First-principles data

According to DFT-LDA, a mercury substitutional on indium in InTl2YBr6 (#146) (1 out of 4) (remark: doubtful: it includes the strain energy of another functional's geometry) has a ΔE_sub of 1.28 eV.
At the hybrid DFT (HSE06) level, an indium substitutional on tin in SnHgAg2Se2Te2 (#42) (1 out of 4) shows an electronic density of states near the Fermi level (within about 0.4 eV) of 0.195 states/eV per atom.
According to DFT (r2SCAN), a fluorine substitutional on nitrogen (next to 3 Hf, 2 Ti and 1 Zr) in ordered Hf1.25Zr0.25Ti0.5N (#1) (1 out of 12) has an average nearest-neighbor distance at the 6-coordinate dopant site of 2.291 Å and a volume change per atom of 0.798 %.
According to DFT (r2SCAN), Pb substituting for Ga in GaSn2Sb (I-42d) (1 in 8) has an electronic density of states near the Fermi level (within about 0.4 eV) of 0.192 states/eV per atom.